[DFT-PBEsol] 6H-silicon carbide, at 2.5 GPa: lowest optical phonon at the zone centre (negative if imaginary) = 139.8 cm⁻¹, mean lattice thermal conductivity at 300 K = 376.5 W/(m K), lattice thermal conductivity across the c axis at 300 K = 428.2 W/(m K), lattice thermal conductivity along the c axis at 300 K = 273.1 W/(m K), mean lattice thermal conductivity at 300 K with a single isotope of each element = 426.8 W/(m K) [observed: SiC (6H, P63mc) at ambient pressure: thermal conductivity 4.9 W/(cm K) (300 K), thermal conductivity 490 W/(m K) (single crystal, in the basal plane, 300 K, high purity), thermal conductivity 273 W/(m K) (single crystal, along c, 300 K, semi-insulating)]
[HSEsol+SOC] Sc4PAsBi2 in P2/m, at 0.5 GPa: theoretical band gap = 0.00 eV